First-principles data

DFT (r2SCAN) run on InReZr2 [P4/mmm] finished: mass that the first step takes up as H2 = 0.04 %
DFT (r2SCAN) run on Zr8Bi [Cmcm] finished: mass that the first step takes up as H2 = 0.54 %